Simulation summary

[r2SCAN+rVV10] Hg2CdZnS4 (I-42m), (001) surface: surface energy per unit area = 0.4 J m⁻²
[r2SCAN] TaOs3 (211) surface (No. 221): surface energy per unit area = 3.3 J m⁻²
[r2SCAN] GaAl26P27 (110) surface (No. 216): surface energy per unit area = 1.0 J m⁻²
[r2SCAN] ZrMn2 (11-20) surface (No. 194): surface energy per unit area = 2.0 J m⁻²
[r2SCAN] Sr2GdRuO6 (P21/c), (11-3) surface: surface energy per unit area = 1.2 J m⁻²
[r2SCAN] MAX-phase Nb2GeC (10-11) surface: surface energy per unit area = 2.1 J m⁻²
[r2SCAN] AgMg2AlS4 (230) surface (No. 31): surface energy per unit area = 0.6 J m⁻²
[r2SCAN] La8Ir24AuGa15 (021) surface (No. 35): surface energy per unit area = 1.7 J m⁻²
[r2SCAN] ZrNb2N (001) surface (No. 129): surface energy per unit area = 1.8 J m⁻²
[r2SCAN] VFe3Si2 (0001) surface (No. 164): surface energy per unit area = 1.8 J m⁻²
[r2SCAN] V4W3 (107) surface (No. 139): surface energy per unit area = 3.0 J m⁻²
[r2SCAN] Zn16Si16Sb31P (C2), (30-1) surface (remark: may be polar): surface energy per unit area = 0.7 J m⁻²
[r2SCAN] Rh3Ir (221) surface (No. 221): surface energy per unit area = 2.6 J m⁻²
[r2SCAN] Sm2Co15Ga2 (02-21) surface (No. 166): surface energy per unit area = 2.0 J m⁻²
[r2SCAN] W2Al (001) surface (No. 140): surface energy per unit area = 2.8 J m⁻²
[r2SCAN] Pt3Te2 (0001) surface (No. 164): surface energy per unit area = 0.1 J m⁻²